First-principles data

- InGaSe2 (space group P3m1, trigonal), +3% uniaxial strain parallel to [11-20]: rev-vdW-DF2 (remark: doubtful: the gap is so narrow that the bands may be crossed or inverted) calculated Eg 0.05 eV
- hafnium ditelluride (HfTe2), nanosheet: PW91 work function Φ 4.80 eV
- In3GaSe2S2 (space group P3m1), -1.5% biaxial strain in the (0001) plane: DFT (LDA) mean atomic volume 24.9 Å³ per atom
- Ru2IrNi (space group P2/m), at 20 GPa: DFT-PBEsol mean atomic volume 12.2 Å³ per atom
- Si3P4 (space group I-43d): PET-OMat-S (machine-learned potential) formation enthalpy 0.01 eV per atom
- WSSe, nanosheet: GFN1-xTB (tight binding) (remark: without LO-TO splitting) top zone-centre optical mode 422 cm⁻¹
- NiClI, nanosheet: LAK highest spin magnetic moment among all atomic sites 1.479 μ_B
- HfSnS4 (space group P-3m1, trigonal), +1.6% uniaxial strain parallel to [11-20]: GW (G₀W₀@PBE) calculated Eg (direct) 2.518 eV
- MgSrO4 (space group I422, tetragonal): DFT-PBE formation enthalpy -1.42 eV per atom
- Mg3Ir (space group P63/mmc, hexagonal), biaxially strained by +4.5% in the (0001) plane: DFT-PBE DOS near EF (about ±0.2 eV) 0.378 states/eV per atom
- TaPdGe (space group P-62m, hexagonal): DFT-PBE mean atomic volume 16.1 Å³ per atom
- ZnGa2GeO6 (space group I4/m, tetragonal): MACE-MPA-0 (machine-learned potential) mean atomic volume 11.3 Å³ per atom